[r²SCAN] TbZnB5O10 (P21/c): number of 5d electrons per terbium atom in filled states = 1.1, terbium 5d band centre (filled states only, valence band top at zero) = -2.97 eV, number of 3d electrons per zinc atom in filled states = 10, zinc 3d band centre (filled states only, valence band top at zero) = -3.91 eV, number of 2p electrons per boron atom in filled states = 1.1, boron 2p band centre (filled states only, valence band top at zero) = -5.26 eV
[r²SCAN+rVV10] C12H10BrCuN6 (P-1): number of 1s electrons per hydrogen atom in filled states = 0.6, hydrogen 1s band centre (filled states only, valence band top at zero) = -7.45 eV, number of 4p electrons per bromine atom in filled states = 5.7, bromine 4p band centre (filled states only, valence band top at zero) = -2.31 eV
[r²SCAN] ScRhGa2 (Cmcm): number of 4p electrons per gallium atom in filled states = 2.3, occupied Ga 4p band center relative to the Fermi level = -3.18 eV
[r²SCAN] TiPdCu2 (Pmmn): number of 3d electrons per titanium atom in filled states = 2.9, occupied Ti 3d band center relative to the Fermi level = -2.35 eV, number of 4d electrons per palladium atom in filled states = 9.3, occupied Pd 4d band center relative to the Fermi level = -3.97 eV, number of 3d electrons per copper atom in filled states = 9.7, occupied Cu 3d band center relative to the Fermi level = -3.22 eV